Calculated properties

monoclinic Sn$_{2}$Ge$_{2}$SeS$_{2}$Te [#6] | rev-vdW-DF2 | formation energy per atom: -0.33 eV per atom
1T-SnSe2 [P-3m1], sheet, 1 layer | PBE+rVV10L (remark: doubtful: it includes the strain energy of another functional's geometry) | formation energy per atom: -0.30 eV per atom
orthorhombic SrZrTe$_{6}$ (strontium zirconium telluride) [#38] | vdW-DF-C09 | formation energy per atom: -0.74 eV per atom
Ti2Al2CN [Imm2] | PET-MAD-S 1.6 (machine-learned potential) | formation energy per atom: -0.68 eV per atom
orthorhombic Ti-Ta-Al compound TiTaAl$_{4}$ [#38] | SevenNet-l3i5 (machine-learned potential) | formation energy per atom: -0.39 eV per atom
rhombohedral lithium bismuthate [#167] | PBEsol+D3 | formation energy per atom: -1.22 eV per atom
cubic Ba$_{2}$ZrTiO$_{6}$ (barium zirconium titanium oxide) [#225] | GGA-PBE | formation energy per atom: -3.18 eV per atom
Ba6N2BiSb [P-6m2] | PET-OMAD-S (machine-learned potential) | formation energy per atom: -0.86 eV per atom
monoclinic Cr$_{3}$S$_{4}$ (chromium sulfide) [#12] | GGA-PBEsol (remark: not the ground state) | formation energy per atom: -0.70 eV per atom; vs measured: formation enthalpy -599.2 kJ/mol, or -0.8872 eV/atom (brezinaite, 298.15 K)
tetragonal Mg$_{2}$HfSiAs$_{4}$ [#82] | SevenNet-l3i5 (machine-learned potential) | formation energy per atom: -0.39 eV per atom
triclinic KNaLi$_{6}$Pb$_{2}$O$_{8}$ [#1] | LDA (remark: doubtful: it includes the strain energy of another functional's geometry) | formation energy per atom: -1.88 eV per atom
hexagonal trisodium bismuthide [#194] | PET-MAD-S 1.6 (machine-learned potential) | formation energy per atom: -0.41 eV per atom; vs measured: formation enthalpy -45.5 kcal/mol (hexagonal, 298 K)
monoclinic ordered Ta$_{0.5}$Nb$_{0.5}$P [#7] | MACE-MPA-0 (machine-learned potential) | formation energy per atom: -0.92 eV per atom
MgHg3ZnTe5 [Imm2] | GGA-PBEsol | formation energy per atom: -0.31 eV per atom
hexagonal Th-Co-Au compound Th$_{2}$Co$_{3}$Au [#187] | r²SCAN | formation energy per atom: -0.14 eV per atom
monoclinic InAlPSb [#6] | GGA-PBE | formation energy per atom: -0.20 eV per atom